DFT results

amorphous InGaZnO₄ cooled from the melt at 270 K/ps, O atom (bonded to 2 In and 2 Zn; 3.45 Å from the defect) at an O vacancy (charge 0; the missing O was bonded to 1 In, 1 Ga and 2 Zn; nearest metals Zn at 1.8 Å, Ga at 1.9 Å, In at 2.0 Å, Zn at 2.5 Å and Zn at 3.7 Å)
functional: r2SCAN meta-GGA
remark: not checked against measurements; a learned potential made the glass; with the core hole its sign may differ
initial-state O 1s core-level binding energy shift relative to the O average in the defect-free film: -0.07 eV
initial-state O 1s core-level binding energy shift relative to the same atom in the defect-free structure: -0.05 eV